Simulation summary

Cd_In-substituted γ-InSe (R3m) at an Cd fraction of 3.12% on the In site, 5.3×10²⁰ cm⁻³, bulk van der Waals crystal, ordered neutral dopants on the site next to 3 Se and 1 In in the layer's lower half along z, lattice fixed at undoped-host r2SCAN+rVV10 values, 3m site, without spin-orbit coupling by LAK on r²SCAN+rVV10 geometries (remark: not checked against measurements; another form is close in energy, and other methods may prefer it) => Fermi level below the valence band edge (undoped host with as many holes in jellium) 0.309 eV
Ge-site-doped SiGe (F-43m) with 7.3×10²⁰ Be atoms per cm³ (3.12% of that sublattice), ordered alloy, periodically repeated neutral dopants, lattice constants fixed at the undoped r2SCAN values, no SOC by TASK on r²SCAN geometries (remark: not checked against measurements) => Fermi level below the valence band edge 0.474 eV, Fermi level below the conduction band edge 1.474 eV
Mg-doped BAs (F-43m, 3.12% of B sites substituted, 1.1×10²¹ cm⁻³), neutral dopants in a periodic supercell, undoped r2SCAN lattice parameters, without SOC by HSE06 on r²SCAN geometries (remark: not checked against measurements) => Fermi level below the valence band edge (undoped host with as many holes in rigid bands) 0.385 eV, density of states at the Fermi level (undoped host with as many holes in rigid bands) 4.7e+21 per eV per cm³
GaAlAs2 in the P-4m2 structure with 12.5% Be occupancy of the Al sublattice (1.4×10²¹ cm⁻³), ordered alloy, periodically repeated neutral dopants, lattice constants fixed at the undoped r2SCAN values, no SOC by LAK on r²SCAN geometries (remark: not checked against measurements) => Fermi level below the valence band edge 0.285 eV, Fermi level below the conduction band edge 2.022 eV
In-substituted Si3Ge (P-4m2, 0.521% of Si atoms replaced, dopant density 1.9×10²⁰ cm⁻³), chemically ordered alloy, neutral supercell dopants, site coordinated by 2 Si + 2 Ge, host r2SCAN lattice constants, mm2 site symmetry, SOC neglected by TASK on r²SCAN geometries (remark: not checked against measurements; another form is close in energy, and other methods may prefer it) => Fermi level below the valence band edge (undoped host with as many holes in rigid bands) 0.138 eV, density of states at the Fermi level (undoped host with as many holes in rigid bands) 2.3e+21 per eV per cm³
Si-site-doped SiGe (F-43m) with 3.7×10²⁰ V atoms per cm³ (1.56% of that sublattice), ordered alloy, periodically repeated neutral dopants, lattice constants fixed at the undoped r2SCAN values, no SOC by LAK on r²SCAN geometries (remark: not checked against measurements) => Fermi level below the valence band edge (undoped host with as many holes in jellium) 0.187 eV
Zn-site-doped ZnTe (F-43m) with 2.8×10²⁰ Li atoms per cm³ (1.56% of that sublattice), ordered doping with neutral centers, lattice parameters constrained to undoped r2SCAN+rVV10 values, excluding spin-orbit coupling by r2SCAN meta-GGA (remark: not checked against measurements) => Fermi level below the valence band edge 0.099 eV, Fermi level below the conduction band edge 1.965 eV
Cd-site-doped CdTe (F-43m) with 9.0×10²⁰ Na atoms per cm³ (6.25% of that sublattice), ordered doping with neutral centers, lattice parameters constrained to undoped r2SCAN+rVV10 values, excluding spin-orbit coupling by HSE06 on r²SCAN geometries (remark: not checked against measurements) => Fermi level below the valence band edge 0.188 eV, Fermi level below the conduction band edge 1.842 eV
InSb (F-43m) with Cd on 3.12% of the In sites (4.5×10²⁰ cm⁻³), periodic array of neutral dopants, at the undoped r2SCAN+rVV10 lattice, no spin-orbit coupling by r2SCAN meta-GGA (remark: not checked against measurements) => Fermi level below the valence band edge (undoped host with as many holes in rigid bands) 0.200 eV, density of states at the Fermi level (undoped host with as many holes in rigid bands) 3.6e+21 per eV per cm³
InAlP2 in the P-4m2 structure with 12.5% Mg occupancy of the In sublattice (1.4×10²¹ cm⁻³), ordered alloy, periodically repeated neutral dopants, lattice constants fixed at the undoped r2SCAN values, no SOC by r2SCAN meta-GGA (remark: not checked against measurements) => Fermi level below the valence band edge 0.260 eV, Fermi level below the conduction band edge 2.230 eV
Si-doped GaSb (F-43m, 6.25% of Sb sites substituted, 1.1×10²¹ cm⁻³), ordered doping with neutral centers, lattice parameters constrained to undoped r2SCAN+rVV10 values, excluding spin-orbit coupling by TASK on r²SCAN geometries (remark: not checked against measurements) => Fermi level below the valence band edge (undoped host with as many holes in rigid bands) 0.415 eV, density of states at the Fermi level (undoped host with as many holes in rigid bands) 4.5e+21 per eV per cm³
C-doped GaSb (F-43m, 6.25% of Sb sites substituted, 1.1×10²¹ cm⁻³), ordered doping with neutral centers, lattice parameters constrained to undoped r2SCAN+rVV10 values, excluding spin-orbit coupling by LAK on r²SCAN geometries (remark: not checked against measurements) => Fermi level below the valence band edge 0.329 eV, Fermi level below the conduction band edge 0.596 eV
InAlP2 in the P-4m2 structure with 12.5% Be occupancy of the Al sublattice (1.4×10²¹ cm⁻³), ordered alloy, periodically repeated neutral dopants, lattice constants fixed at the undoped r2SCAN values, no SOC by LAK on r²SCAN geometries (remark: not checked against measurements) => Fermi level below the valence band edge (undoped host with as many holes in jellium) 0.279 eV
Zn-doped BAs (F-43m, 3.12% of B sites substituted, 1.1×10²¹ cm⁻³), neutral dopants in a periodic supercell, undoped r2SCAN lattice parameters, without SOC by r2SCAN meta-GGA (remark: not checked against measurements) => Fermi level below the valence band edge (undoped host with as many holes in rigid bands) 0.391 eV, density of states at the Fermi level (undoped host with as many holes in rigid bands) 4.7e+21 per eV per cm³
As_Se-substituted γ-InSe (R3m) at an As fraction of 2% on the Se site, 3.4×10²⁰ cm⁻³, bulk layered material, dopants in the neutral charge state, periodically repeated, on the site beside 3 In below the midplane of its layer (along z), pristine-host r2SCAN+rVV10 cell, 3m point symmetry, without SOC by LAK on r²SCAN+rVV10 geometries (remark: not checked against measurements; another form is close in energy, and other methods may prefer it) => Fermi level below the valence band edge (undoped host with as many holes in rigid bands) 0.237 eV, density of states at the Fermi level (undoped host with as many holes in rigid bands) 2.4e+21 per eV per cm³
3C-SiC (F-43m) with Be on 3.12% of the Si sites (1.5×10²¹ cm⁻³), periodic array of neutral dopants, at the undoped r2SCAN lattice, site symmetry 3m, no spin-orbit coupling by LAK on r²SCAN geometries (remark: not checked against measurements; another form is close in energy, and other methods may prefer it) => Fermi level below the valence band edge (undoped host with as many holes in rigid bands) 0.163 eV, density of states at the Fermi level (undoped host with as many holes in rigid bands) 1.3e+22 per eV per cm³
GaAlAs2 (P-4m2) with Mg on 6.25% of the Al sites (6.8×10²⁰ cm⁻³), ordered alloy, periodic array of neutral dopants, at the undoped r2SCAN lattice, no spin-orbit coupling by r2SCAN meta-GGA (remark: not checked against measurements) => Fermi level below the valence band edge 0.174 eV, Fermi level below the conduction band edge 1.595 eV
vanadium-doped 2H-WS2 (P63/mmc) at a doping level of 5.7×10²⁰ atoms/cm³ (3.12% W-site substitution), bulk layered host at its undoped r2SCAN+rVV10 lattice constants, regularly spaced neutral dopants, without spin-orbit effects by r²SCAN on r²SCAN+rVV10 geometries (remark: not checked against measurements) => Fermi level below the valence band edge (undoped host with as many holes in jellium) 0.356 eV
HfS2 (P-3m1) with N on 5.56% of the S sites (1.7×10²¹ cm⁻³), bulk layered crystal, periodic array of neutral dopants, at the undoped r2SCAN+rVV10 lattice, no spin-orbit coupling by TASK on r²SCAN+rVV10 geometries (remark: not checked against measurements) => Fermi level below the valence band edge 0.215 eV, Fermi level below the conduction band edge 2.433 eV
GaAlAs2 (P-4m2) with Zn on 6.25% of the Al sites (6.8×10²⁰ cm⁻³), ordered alloy, periodic array of neutral dopants, at the undoped r2SCAN lattice, no spin-orbit coupling by LAK on r²SCAN geometries (remark: not checked against measurements) => Fermi level below the valence band edge (undoped host with as many holes in jellium) 0.185 eV
Si-doped AlSb (F-43m, 6.25% of Sb sites substituted, 1.1×10²¹ cm⁻³), ordered doping with neutral centers, lattice parameters constrained to undoped r2SCAN+rVV10 values, excluding spin-orbit coupling by HSE06 on r²SCAN geometries (remark: not checked against measurements) => Fermi level below the valence band edge 0.275 eV, Fermi level below the conduction band edge 1.944 eV
Sb-site-doped GaSb (F-43m) with 2.7×10²⁰ Ge atoms per cm³ (1.56% of that sublattice), ordered doping with neutral centers, lattice parameters constrained to undoped r2SCAN+rVV10 values, excluding spin-orbit coupling by r2SCAN meta-GGA (remark: not checked against measurements) => Fermi level below the valence band edge (undoped host with as many holes in jellium) 0.163 eV
GaAlAs2 (P-4m2) with Zn on 12.5% of the Al sites (1.4×10²¹ cm⁻³), ordered alloy, periodic array of neutral dopants, at the undoped r2SCAN lattice, no spin-orbit coupling by TASK on r²SCAN geometries (remark: not checked against measurements) => Fermi level below the valence band edge (undoped host with as many holes in rigid bands) 0.296 eV, density of states at the Fermi level (undoped host with as many holes in rigid bands) 7.4e+21 per eV per cm³
Sb-site-doped AlSb (F-43m) with 2.7×10²⁰ C atoms per cm³ (1.56% of that sublattice), ordered doping with neutral centers, lattice parameters constrained to undoped r2SCAN+rVV10 values, excluding spin-orbit coupling by r2SCAN meta-GGA (remark: not checked against measurements) => Fermi level below the valence band edge (undoped host with as many holes in jellium) 0.110 eV
Nb-substituted 2H-MoTe2 (P63/mmc, 4.17% of Mo replaced, N_Nb = 5.4×10²⁰ cm⁻³), bulk layered host at its undoped r2SCAN+rVV10 lattice constants, regularly spaced neutral dopants, without spin-orbit effects by r²SCAN on r²SCAN+rVV10 geometries (remark: not checked against measurements) => Fermi level below the valence band edge (undoped host with as many holes in rigid bands) 0.139 eV, density of states at the Fermi level (undoped host with as many holes in rigid bands) 8.1e+21 per eV per cm³
As-substituted 2H-MoS2 (P63/mmc, 1.56% of S replaced, N_As = 5.8×10²⁰ cm⁻³), bulk layered host at its undoped r2SCAN+rVV10 lattice constants, regularly spaced neutral dopants, without spin-orbit effects by r²SCAN on r²SCAN+rVV10 geometries (remark: not checked against measurements) => Fermi level below the valence band edge (undoped host with as many holes in jellium) 0.320 eV
Zn-doped Ge (Fd-3m, 3.4×10²⁰ cm⁻³, 0.781 at.% substitutional Zn), periodic neutral impurities, r2SCAN lattice of the undoped host, spin-orbit coupling neglected, conduction band minimum taken at the L point by r2SCAN meta-GGA (remark: not checked against measurements) => Fermi level below the valence band edge 0.291 eV, Fermi level below the conduction band edge 0.653 eV
2H-MoSe2 (P63/mmc) with P on 2.08% of the Se sites (6.7×10²⁰ cm⁻³), bulk layered crystal, periodic array of neutral dopants, at the undoped r2SCAN+rVV10 lattice, no spin-orbit coupling by HSE06 on r²SCAN+rVV10 geometries (remark: not checked against measurements) => Fermi level below the valence band edge (undoped host with as many holes in rigid bands) 0.303 eV, density of states at the Fermi level (undoped host with as many holes in rigid bands) 5e+21 per eV per cm³
GaSb (F-43m) with Cd on 3.12% of the Ga sites (5.5×10²⁰ cm⁻³), periodic array of neutral dopants, at the undoped r2SCAN+rVV10 lattice, no spin-orbit coupling by r2SCAN meta-GGA (remark: not checked against measurements) => Fermi level below the valence band edge (undoped host with as many holes in rigid bands) 0.254 eV, density of states at the Fermi level (undoped host with as many holes in rigid bands) 3.4e+21 per eV per cm³
Be-substituted GaAlAs2 (P-4m2, 6.25% of Ga atoms replaced, dopant density 6.8×10²⁰ cm⁻³), ordered alloy, periodically repeated neutral dopants, lattice constants fixed at the undoped r2SCAN values, no SOC by TASK on r²SCAN geometries (remark: not checked against measurements) => Fermi level below the valence band edge (undoped host with as many holes in jellium) 0.192 eV
Si3Ge in the P-4m2 structure with 12.5% Tl occupancy of the Ge sublattice (1.5×10²¹ cm⁻³), ordered alloy, periodically repeated neutral dopants, lattice constants fixed at the undoped r2SCAN values, no SOC by HSE06 on r²SCAN geometries (remark: not checked against measurements) => Fermi level below the valence band edge (undoped host with as many holes in rigid bands) 0.423 eV, density of states at the Fermi level (undoped host with as many holes in rigid bands) 5.9e+21 per eV per cm³
P-4m2 InAlP2 doped with 6.8×10^20 cm^-3 C on P sites (3.12% substitution), ordered alloy, periodically repeated neutral dopants, lattice constants fixed at the undoped r2SCAN values, no SOC by HSE06 on r²SCAN geometries (remark: not checked against measurements) => Fermi level below the valence band edge (undoped host with as many holes in jellium) 0.233 eV